Simulation summary

Calculations on RhNiV (Imm2) with r2SCAN meta-GGA yield a heat of formation of -0.28 eV atom⁻¹. With r2SCAN meta-GGA, we obtain for Nb6Sc10C15 (Im-3m) a bulk modulus B of 203 GPa. Calculations on the Sn2OsCoNb2 (103) surface (I-42d) (NM calculation) with GGA-PBEsol yield a surface energy of 2.15 J/m2. With r2SCAN+D4, we obtain for Sb9Te (P-3m1) a heat of formation of -0.01 eV atom⁻¹.